formula  symmetry  functional  bulk modulus [GPa]
Ga6N2As3Sb  Pmm2  DFT (PBEsol)  83
monoclinic ScAg8Zn2  No. 12  DFT (PBEsol)  113
monoclinic TiPtCo2  No. 11  EAM (force field)  177
orthorhombic MnFeB2  No. 38  DFT (PBEsol)  292
trigonal Cu3In2  No. 164  DFT (PBEsol)  103
tetragonal Sc6GaN7  No. 139  DFT (PBEsol)  212
SrMg5Se6  C2/m  PET-OMAD-S+D3(BJ) (machine-learned potential)  63
monoclinic Au3Al3Se5S  No. 8  DFT (PBEsol)  70
ScRhCoIn  F-43m  DFT (PBEsol)  159
hexagonal Mg2CoSn  No. 194  DFT (PBEsol)  80
monoclinic Mg3LuSc2N3O3  No. 12  HISS  191
rhombohedral Hf6AlN  No. 148  PET-OMAD-S (machine-learned potential)  119
Zn3CuS4  P-43m  DFT (LDA)  88
monoclinic Pd7Au2  No. 12  EAM (force field)  183
monoclinic La2ZnPtO6  No. 14  DFT (PBEsol)  165
rhombohedral Ba3Sr3SnGeO2  No. 166  DFT (PBEsol)  45
La2PbSnO6  R3  DFT (PBEsol)  97
orthorhombic CsRu2AsP  No. 63  hybrid DFT (HSE06)  49
monoclinic Fr3CuAg2Sb2  No. 12  PET-MAD-S 1.6 (machine-learned potential)  19
tetragonal Ba4Sr8Mg3In  No. 107  PET-OMat-S (machine-learned potential)  13
tetragonal ScAu4  No. 87  MACE-MPA-0 (machine-learned potential)  131
tetragonal Ru7Ge2Si5  No. 123  PET-OMat-S (machine-learned potential)  236
tetragonal Al2AsSb  No. 122  GAM  52
V4Pd5  I4/mmm  DFT (PBEsol)  215
Pb3Sn3Te2Se4  Cm  MACE-MPA-0 (machine-learned potential)  31
tetragonal WRhPt  No. 107  DFT (PBEsol)  293
rhombohedral BaAg2Al  No. 166  MACE-MPA-0 (machine-learned potential)  36
monoclinic Hf2Ti2N3  No. 12  DFT (PBEsol)  230
Fe5CoRh2  I4/mmm  DFT (PBEsol)  214
tetragonal Ti2RuSi2  No. 127  PET-MAD-S 1.6 (machine-learned potential)  155
tetragonal RbK2H2F  No. 139  PET-MAD-S 1.6+D3(BJ) (machine-learned potential)  20
rhombohedral NaAg3ZrSeS3  No. 160  DFT (r2SCAN)  34